{"compound": "W (110), bare", "system": "reaction C6H18NSi2* → CH2* + C5H16NSi2* at a full inhibitor layer of hexamethyldisilazane (bound by SiMe3(NHSiMe3) → Si2C6H18N* + ½ H2; 2.0 per nm²), 1.48 nm² supercell", "method": "rev-vdW-DF2//r2SCAN+rVV10", "remark": "r2SCAN+rVV10 missed its lab check on layers' densities and losses; some of the layer's molecules broke further as it was packed", "kinetic barrier [eV]": 0.16}
{"compound": "β-Si3N4(0001) with 6.0 OH and 6.0 NH per nm², carrying the product of O-H* + Mo(NtBu)2(NMe2)2 → O-Mo(NtBu)2(NMe2)* + HNMe2", "system": "reaction Mo(NtBu)2(NMe2)* + H2 → MoH(NtBu)(NHtBu)(NMe2)*, 1.50 nm² supercell", "method": "rev-vdW-DF2//r2SCAN+rVV10", "remark": "not checked against measurements; a lower path may exist; the precursor's own reaction is doubtful; the slab has a lower form", "activation barrier relative to the adsorbed state [eV]": 1.51, "ΔE‡ relative to the separated reactants [eV]": 1.40}
{"compound": "amorphous HfO2 surface with an OH density of 6.7 nm⁻²", "system": "reaction acetone → C3H5O* + H* (as an enolate), 1.19 nm² supercell", "method": "optB88-vdW//r2SCAN+rVV10", "remark": "r2SCAN+rVV10 missed its lab check on barriers; one patch of a glass that a learned potential made", "activation barrier relative to the adsorbed state [eV]": 0.85, "ΔE‡ relative to the separated reactants [eV]": -0.22}
{"compound": "amorphous WO3 with 4.1 OH per nm² (a model of tungsten's native oxide), carrying the product of O-H* + Ru(dmbd)(CO)3 → O-Ru(CO)3(dmbd·H)*", "system": "reaction Ru(CO)3(dmbd·H)* + H2 → RuH(CO)3(dmbd·H)* + H* (with that H on an atom that held the fragment), 1.46 nm² cell", "method": "rev-vdW-DF2//r2SCAN+rVV10", "remark": "not checked against measurements; an unconfirmed saddle; one patch of a glass that a learned potential made", "activation barrier relative to the adsorbed state [eV]": 1.17, "ΔE‡ relative to the separated reactants [eV]": 1.05}
{"compound": "Mo (110), bare", "system": "reaction C3H9Si* + H2 → C3H10Si + H* at a full inhibitor layer of (diethylamino)trimethylsilane (bound by SiMe3(NEt2) → C4H10N* + SiC3H9*; 1.3 per nm²), 1.54 nm² supercell", "method": "rev-vdW-DF2//r2SCAN+rVV10", "remark": "r2SCAN+rVV10 missed its lab check on layers' densities and losses; a barrierless path may exist; a lower path may exist; the saddle may be that of another motion", "activation barrier relative to the adsorbed state [eV]": 0.70, "ΔE‡ relative to the separated reactants [eV]": 0.56}
{"compound": "Cu (100), bare", "system": "reaction HfCp(NMe2)3 → Hf(NMe2)3* + C5H5* (HfCp(NMe2)3 = (cyclopentadienyl)tris(dimethylamido)hafnium), 1.01 nm² supercell", "method": "rev-vdW-DF2//r2SCAN+rVV10", "remark": "r2SCAN+rVV10 missed its lab check on barriers; a higher saddle may lie on the way; crowded by its periodic images; the adsorbed molecule has a nearly broken bond", "activation barrier relative to the adsorbed state [eV]": 0.84}
{"compound": "amorphous Al2O3 with 7.2 OH per nm²", "system": "reaction O-H* + SiPh(OMe)3 → O-SiPh(OMe)2* + MeOH (SiPh(OMe)3 = trimethoxy(phenyl)silane), 2.22 nm² cell", "method": "HSE06-D3(BJ)//r2SCAN+rVV10", "remark": "r2SCAN+rVV10 missed its lab check on barriers; a higher saddle may lie on the way; an unconfirmed saddle; one patch of a glass that a learned potential made; the saddle may be that of another motion; the slab has a lower form", "activation barrier relative to the adsorbed state [eV]": 1.18, "ΔE‡ relative to the separated reactants [eV]": -0.53}
{"compound": "Si(110) surface with each topmost Si atom capped by one hydrogen atom", "system": "reaction Si-H* + Ge2H6 → Si-GeH2(GeH3)* + H2, 1.25 nm² supercell", "method": "rev-vdW-DF2//r2SCAN+rVV10", "remark": "r2SCAN+rVV10 missed its lab check on barriers; a lower path may exist", "activation barrier relative to the adsorbed state [eV]": 2.44, "ΔE‡ relative to the separated reactants [eV]": 2.19}
{"compound": "clean (110)-oriented NiAl surface", "system": "reaction MoCl5 → MoCl4* + Cl* at a full inhibitor layer of butanethiol (bound by BuSH → C4H9S* + ½ H2; 6.5 per nm²), 0.92 nm² supercell", "method": "optB88-vdW//r2SCAN+rVV10", "remark": "not checked against measurements; a higher saddle may lie on the way; a surface atom is drawn up, over an unknown barrier; an unconfirmed saddle; the adsorbed precursor is ionized, so this holds only at about one per cell; the inhibitors move aside, over an unknown barrier", "activation barrier relative to the adsorbed state [eV]": 1.61}
{"compound": "clean (100)-oriented TiN surface", "system": "reaction C12H28NSi* + H2 → SiMe2(nOct)(NMe2) + H* at a full inhibitor layer of (dimethylamino)dimethyl(octyl)silane (bound by SiMe2(nOct)(NMe2) → SiC12H28N* + ½ H2; 1.1 per nm²), 1.78 nm² supercell", "method": "optB88-vdW//r2SCAN+rVV10", "remark": "r2SCAN+rVV10 missed its lab check on layers' densities and losses; crowded by its periodic images; the reference surface relaxed to a lower form", "activation barrier relative to the adsorbed state [eV]": 0.71, "ΔE‡ relative to the separated reactants [eV]": 0.68}
{"compound": "amorphous SiO2 with 4.1 OH per nm²", "system": "reaction AlH3(NMe3) → AlH3* + NMe3 (AlH3(NMe3) = trihydrido(trimethylamine)aluminium), 1.45 nm² cell", "method": "HSE06-D3(BJ)//r2SCAN+rVV10", "remark": "r2SCAN+rVV10 missed its lab check on barriers; one patch of a glass that a learned potential made; the saddle may be that of another motion; the slab has a lower form", "activation barrier relative to the adsorbed state [eV]": 0.91, "ΔE‡ relative to the separated reactants [eV]": -0.38}
{"compound": "bare TaN(100) (cubic, distorted)", "system": "reaction MoOF4 → MoF4* + O*, 1.54 nm² supercell", "method": "optB88-vdW//r2SCAN+rVV10", "remark": "r2SCAN+rVV10 missed its lab check on barriers; a lower path may exist; a structure isn't fully relaxed; its electronic state is in doubt; the ideal slab's distortion is peculiar to this cell", "activation barrier relative to the adsorbed state [eV]": 1.24, "ΔE‡ relative to the separated reactants [eV]": -4.56}
{"compound": "2×1 reconstruction of the Si0.5Ge0.5 (100) surface terminated with one hydrogen per dimerized atom", "system": "reaction Si-H* + HfCp(NMe2)3 → Si-Hf(C5H5)(NMe2)2* + HNMe2 (HfCp(NMe2)3 = (cyclopentadienyl)tris(dimethylamido)hafnium), 1.22 nm² supercell", "method": "r2SCAN+rVV10", "remark": "this method missed its lab check on barriers; one random arrangement of the alloy", "activation barrier relative to the adsorbed state [eV]": 0.56, "ΔE‡ relative to the separated reactants [eV]": -0.12}
{"compound": "amorphous RuO2 film on Ru(0001) bearing 3.8 OH/nm² (model of the native oxide on Ru)", "system": "reaction O-H* + Ta(NMe2)5 → O-Ta(NMe2)4* + HNMe2 (Ta(NMe2)5 = pentakis(dimethylamido)tantalum), 1.57 nm² supercell", "method": "RPBE//r2SCAN+rVV10", "remark": "r2SCAN+rVV10 missed its lab check on barriers; a structure isn't fully relaxed; its electronic state is in doubt; one patch of a glass that a learned potential made", "activation barrier relative to the adsorbed state [eV]": 0.05, "ΔE‡ relative to the separated reactants [eV]": 0.66}
{"compound": "Ru (0001), bare", "system": "reaction C8H10N* + H2O → PhNMe2 + OH* at a full inhibitor layer of N,N-dimethylaniline (bound by PhNMe2 → C8H10N* + ½ H2; 1.9 per nm²), 1.57 nm² supercell", "method": "r2SCAN+rVV10", "remark": "this method missed its lab check on layers' densities and losses; a higher saddle may lie on the way", "activation barrier relative to the adsorbed state [eV]": 0.98, "ΔE‡ relative to the separated reactants [eV]": 0.51}
{"compound": "amorphous MoO3 with 4.1 OH/nm² (model of the native oxide on Mo)", "system": "reaction C2H3O2* + H2 → AcOH + H* at a full inhibitor layer of acetic acid (bound by AcOH + OH* → C2H3O2* + H2O; 4.1 per nm²), 1.46 nm² supercell", "method": "r2SCAN+rVV10", "remark": "this method missed its lab check on layers' densities and losses; from a constrained structure, not a true saddle; one patch of a glass that a learned potential made; the reference surface relaxed to a lower form", "activation barrier relative to the adsorbed state [eV]": 1.27, "ΔE‡ relative to the separated reactants [eV]": 1.20}
{"compound": "hydroxylated hexagonal La2O3(0001), with 10.0 OH per nm²", "system": "reaction MoF6 → MoF5* + F*, 1.20 nm² cell", "method": "rev-vdW-DF2//r2SCAN+rVV10", "remark": "r2SCAN+rVV10 missed its lab check on barriers; includes a surface proton's move; other bonds change too; the slab has a lower form; the surface has many forms, and lower ones may exist", "activation barrier relative to the adsorbed state [eV]": 0.78}
{"compound": "wurtzite CoO(0001) with 5.7 bridging OH per nm² (a model of cobalt's native oxide)", "system": "reaction Ru(PhEt)(Et-chd) → C16H21Ru* + H* (by C-H scission, and then H2O leaves to the gas, taking the surface's OH with it; Ru(PhEt)(Et-chd) = (1-ethyl-1,4-cyclohexadiene)(ethylbenzene)ruthenium), 1.40 nm² cell", "method": "rev-vdW-DF2//r2SCAN+rVV10", "remark": "r2SCAN+rVV10 missed its lab check on barriers; a lower path may exist; crowded by its periodic images; this method nearly closes the oxide's gap", "activation barrier relative to the adsorbed state [eV]": 1.24}
{"compound": "bare Pt(111)", "system": "reaction Ru(acac)2(CO)2 → C12H13O6Ru* + H* (by C-H scission; Ru(acac)2(CO)2 = bis(acetylacetonato)dicarbonylruthenium), 1.67 nm² cell", "method": "rev-vdW-DF2//r2SCAN+rVV10", "remark": "r2SCAN+rVV10 missed its lab check on barriers; the adsorbed molecule has a nearly broken bond", "activation barrier relative to the adsorbed state [eV]": 0.86}